First-principles data

a regular Si atom (as a self-trapping site) near the interface of amorphous HfO2 on amorphous SiO2, 2.9 Å into the amorphous SiO2 from interface 1, at a site bonded to 4 O
functional: HSE06 hybrid DFT
remark: one site in one model
net spin polarization N↑ − N↓ in charge state -2: 0.00 μ_B

polar orthorhombic (Pca21) Hf0.5Zr0.5O2 with Sn on 6.25% of the cation sites, (111) film at +2% biaxial strain, one quasi-random Hf15Zr15Sn2O64 cell, lowest unconstrained path found for polarization reversal in 32 formula units
functional: r2SCAN meta-GGA
remark: not checked against measurements
ferroelectric switching barrier: 38.0 meV per formula unit